Computed values

* lead oxide Pb2O3 [R-3, no. 148], antimony-on-lead substitution (Sb_Pb) (6-fold site), substitution level 1/16: r2SCAN-L (remark: doubtful: it includes the strain energy of another functional's geometry) energy of substitution -1.3 eV
* potassium gold cadmium selenide KAuCdSe2 [P-1, no. 2], calcium-on-potassium substitution (Ca_K), substitution level 1/6: mBEEF (remark: doubtful: it includes the strain energy of another functional's geometry) energy of substitution 0.3 eV
* intermetallic La2PtCu3Al4 [C222, no. 21], tin-on-aluminum substitution (Sn_Al) (site 2 of 3), substitution level 1/12: DFT-HSE06 energy of substitution -0.3 eV
* hafnium zirconium tantalum sulfide Hf2ZrTaS8 [P2/m, no. 10], niobium-on-hafnium substitution (Nb_Hf) (site 1 of 2), substitution level 1/4: HSE06+D3(BJ) energy of substitution 2.4 eV
* zinc tin antimonide ZnSnSb2 [I-42d, no. 122], chromium-on-tin substitution (Cr_Sn), substitution level 1/8: DFT-r2SCAN (remark: doubtful) energy of substitution 1.2 eV
* ordered KTe0.5S1.5 [P2_1/c, no. 14], niobium-on-tellurium substitution (Nb_Te), substitution level 1/4: DFT-HSE06 (remark: doubtful: it includes the strain energy of another functional's geometry) energy of substitution -2.5 eV
* niobium nitride NbN [P-62m, no. 189], tantalum-on-niobium substitution (Ta_Nb) (3-fold site), substitution level 1/18: DFT-HSE06 energy of substitution 0.0 eV
* nickel aluminum germanide NiAlGe [F-43m, no. 216], palladium-on-nickel substitution (Pd_Ni), substitution level 1/8: vdW-DF-cx (remark: doubtful: it includes the strain energy of another functional's geometry) energy of substitution 0.0 eV
* Ti2Pd3Te8Se2 [P3m1], Zr substituting for Ti (next to 3 Se and 3 Te), 1 in 6: HSE06+D3(BJ) energy of substitution -0.9 eV
* Zn3SSe2 [Cc, no. 9], chlorine-on-sulfur substitution (Cl_S), substitution level 1/6: r2SCAN+D3(BJ) (remark: doubtful: it includes the strain energy of another functional's geometry) energy of substitution 2.1 eV
* inverse perovskite Ca3TlN, lead-on-calcium substitution (Pb_Ca), substitution level 1/24: r2SCAN+SOC (remark: doubtful: it includes the strain energy of another functional's geometry) energy of substitution 1.5 eV
* Ba2SbTe5 [I4mm, no. 107], tin-on-antimony substitution (Sn_Sb), substitution level 1/4: optB88-vdW (remark: doubtful: it includes the strain energy of another functional's geometry) energy of substitution -0.3 eV
* GeSiN2O [Pmm2, no. 25], phosphorus-on-nitrogen substitution (P_N) (next to 1 Ge and 2 Si), substitution level 1/16: SevenNet-0+D3(BJ) (machine-learned potential) energy of substitution 3.3 eV
* Ga3AlPAs3 [Pmm2, no. 25], cadmium-on-gallium substitution (Cd_Ga) (next to 3 As and 1 P), substitution level 1/12: DFT-HSE06 (remark: doubtful: it includes the strain energy of another functional's geometry) energy of substitution 1.6 eV
* intermetallic Ti2Ag [I4/mmm, no. 139], sodium-on-titanium substitution (Na_Ti), substitution level 1/18: DFT-r2SCAN energy of substitution 2.2 eV
* intermetallic Nb2MoCo [Fm-3m, no. 225], titanium-on-niobium substitution (Ti_Nb), substitution level 1/16: PET-OMat-S (machine-learned potential) energy of substitution -0.5 eV
* intermetallic ZnSn2 [Fm-3m, no. 225], mercury-on-zinc substitution (Hg_Zn), substitution level 1/8: SevenNet-l3i5 (machine-learned potential) energy of substitution 0.2 eV
* Zr6NO [R-3, no. 148], selenium-on-nitrogen substitution (Se_N), substitution level 1/4: DFT (LDA) (remark: doubtful: it includes the strain energy of another functional's geometry) energy of substitution 3.1 eV
* copper indium gallium telluride Cu2InGaTe4 [I-42m, no. 121], zinc-on-gallium substitution (Zn_Ga), substitution level 1/4: SOGGA (remark: doubtful: it includes the strain energy of another functional's geometry) energy of substitution 0.1 eV
* intermetallic Ag9Ga2Sn [P4/mmm, no. 123], palladium-on-silver substitution (Pd_Ag) (site 2 of 4), substitution level 1/18: TM (remark: doubtful: the cell isn't fully relaxed) energy of substitution -0.8 eV
* Sc6In2O [Fm-3m], Si substituting for In, 1 in 8: MACE-MPA-0 (machine-learned potential) energy of substitution -0.1 eV
* Nb6PtAg [Pm-3], Li substituting for Ag, 1 in 4: DFT-PBEsol energy of substitution 0.6 eV
* Cr3Si-type Mo3Pt, iron-on-platinum substitution (Fe_Pt), substitution level 1/8: DFT-HSE06 energy of substitution 0.5 eV
* Sn2Si5C6Ge [R3m], B substituting for C (site 4 of 6), 1 in 18: r2SCAN+SOC (remark: doubtful: it includes the strain energy of another functional's geometry) energy of substitution -0.5 eV
* francium copper arsenide Fr3Cu3As2 [R-3m, no. 166], sulfur-on-arsenic substitution (S_As), substitution level 1/8: PET-MAD-S 1.6 (machine-learned potential) energy of substitution -0.9 eV
* intermetallic ZnIn4Ga5 [P1, no. 1], thallium-on-gallium substitution (Tl_Ga) (site 2 of 5), substitution level 1/15: DFT-HSE06 energy of substitution 0.2 eV
* intermetallic LaAu5Ga2Sn [P4/mmm, no. 123], zinc-on-gallium substitution (Zn_Ga), substitution level 1/8: SCAN+rVV10 (remark: doubtful: it includes the strain energy of another functional's geometry) energy of substitution 0.3 eV
* intermetallic Mg2PdBi [P4/mmm, no. 123], silver-on-magnesium substitution (Ag_Mg), substitution level 1/16: r2SCAN+SOC (remark: doubtful: it includes the strain energy of another functional's geometry) energy of substitution 0.7 eV
* InGaSSe [C2/m, no. 12], phosphorus-on-sulfur substitution (P_S), substitution level 1/6: rVV10 energy of substitution 1.9 eV
* rock-salt ZrN, rhodium-on-zirconium substitution (Rh_Zr), substitution level 1/16: DFT-HSE06 (remark: doubtful) energy of substitution 4.3 eV
* Sn5Te7 [P-3m1], Br substituting for Te (site 1 of 4), 1 in 21: rev-vdW-DF2 (remark: doubtful: it includes the strain energy of another functional's geometry) energy of substitution -1.1 eV
* GeSb4Se7 [P-3m1, no. 164], chlorine-on-selenium substitution (Cl_Se) (site 3 of 4), substitution level 1/28: MACE-MPA-0 (machine-learned potential) (remark: doubtful: it includes the strain energy of another functional's geometry) energy of substitution -0.6 eV